Q: What does rSCAN give for Ca2MgAl2Se6 (P1)?
A: The mean electron effective mass is 0.35 m_e.

Q: What does r2SCAN meta-GGA give for CdHg₂MgSe₄ (Cm)?
A: The mean electron effective mass is 0.05 m_e.

Task: estimate the rSCAN result for Cd₂MgSTe₂ (I4̄m2).
Answer: mean electron effective mass 0.16 m_e

Task: estimate the r2SCAN meta-GGA result for F₂Li₂SSeSr₂ (P4mm).
Answer: mean electron effective mass 0.52 m_e

Q: What does r2SCAN meta-GGA give for LuNi₂Sb₂Y (P4̄m2) (superlattice with 1/1 periodicity) (remark: doubtful)?
A: The mean electron effective mass is 0.70 m_e.

Task: estimate the GGA-PBEsol result for Ca₂Pb₃SnTe₆ (C2) (remark: doubtful: it relaxed to a cell whose proportions differ from the given one's by over 8%).
Answer: mean electron effective mass 0.14 m_e

Task: estimate the WC result for AlInS₂ (P1̄) (remark: doubtful: the gap is so narrow that the bands may be inverted).
Answer: mean electron effective mass 0.19 m_e

Q: What does TM give for BaCa₃Se₄ (Cmmm) (remark: doubtful)?
A: The mean electron effective mass is 0.41 m_e.

Task: estimate the GGA-PBEsol result for BaCu2O4 (I41/a) (remark: doubtful).
Answer: mean electron effective mass 6.53 m_e

Task: estimate the r2SCAN meta-GGA result for AgLiSe₄SiZn (I4̄).
Answer: mean electron effective mass 0.21 m_e

Q: What does TASK give for AgS₄Sn₂Y (P2/m) (remark: doubtful)?
A: The mean electron effective mass is 0.46 m_e.

Task: estimate the GGA-PBEsol result for GeLi₂S₂Se₂Sr (C2).
Answer: mean electron effective mass 0.39 m_e

Task: estimate the MGGAC result for AsCa₂NaRbSb (P4mm).
Answer: mean electron effective mass 0.58 m_e

Q: What does r2SCAN meta-GGA give for tin nitride (Pnma)?
A: The mean electron effective mass is 0.11 m_e.

Task: estimate the rVV10 result for S₄Se₄Sn₃Ti (P3m1) (remark: doubtful: the gap is so narrow that the bands may be inverted).
Answer: mean electron effective mass 0.81 m_e

Task: estimate the r2SCAN meta-GGA result for AlBeGaSeTe₃ (P1) (remark: doubtful).
Answer: mean electron effective mass 0.37 m_e

Q: What does optPBE-vdW give for Mg₂O₃SZr (Cm)?
A: The mean electron effective mass is 0.66 m_e.

Task: estimate the r2SCAN meta-GGA result for MgSSe₂TeZn₃ (Pmm2).
Answer: mean electron effective mass 0.16 m_e

Q: What does GGA-PBEsol give for aluminum vanadate (F4̄3m)?
A: The mean electron effective mass is 3.26 m_e.

Q: What does GGA-PBEsol give for MgCd2Zn5Se8 (P3m1)?
A: The mean electron effective mass is 0.09 m_e.

Task: estimate the DFT-LDA result for CsRb4I2Cl3 (Immm).
Answer: mean electron effective mass 0.34 m_e

Task: estimate the DFT-LDA result for Cs₃La₃STe₅ (Cm) (remark: doubtful).
Answer: mean electron effective mass 0.70 m_e

Q: What does r2SCAN meta-GGA give for GaI₄Li₂Na (I4/mmm)?
A: The mean electron effective mass is 0.27 m_e.

Task: estimate the rMS-RPBEl result for CaMg₅Se₆ (Cm).
Answer: mean electron effective mass 0.24 m_e

Task: estimate the r2SCAN meta-GGA result for Mg₄SSe₂Te (C2/m) (remark: doubtful).
Answer: mean electron effective mass 0.30 m_e

Q: What does optPBE-vdW give for KLaO2 (P63/mmc)?
A: The mean electron effective mass is 0.54 m_e.

Q: What does r2SCAN meta-GGA give for Mg2Zn3HgO6 (C2)?
A: The mean electron effective mass is 0.23 m_e.

Q: What does LAK give for CdO₆PbTe (P312)?
A: The mean electron effective mass is 0.22 m_e.

Task: estimate the r2SCAN meta-GGA result for Cd₂RhScZn₂ (Imm2) (remark: doubtful: the gap is so narrow that the bands may be inverted).
Answer: mean electron effective mass 0.93 m_e

Task: estimate the r2SCAN+D3(BJ) result for BaV2As2O11 (R-3m).
Answer: mean electron effective mass 0.78 m_e

Task: estimate the r2SCAN meta-GGA result for BaSc₂Te₄ (Cccm) (remark: doubtful).
Answer: mean electron effective mass 1.23 m_e

Task: estimate the r2SCAN meta-GGA result for K2SrSnTe4 (I-42m).
Answer: mean electron effective mass 0.40 m_e